{"formula": "gallium(III) nitride (GaN)", "case": "Ir atom occupying a Ga lattice site (IrGa), charge -1, spin 3/2, about C3v symmetry, nucleus: Ga with 4 N at 1.90 to 1.96 Å, 3.19 Å from the atom with the most spin, mean of 6 alike", "xc": "DD-PBE0 on HSE06 geometries", "remark": "the isotropic part lacks core polarization", "gallium-69 contact hyperfine constant [MHz]": -0.90, "anisotropic part (A∥ − a_iso)/2 of the ⁶⁹Ga hyperfine interaction [MHz]": 0.68}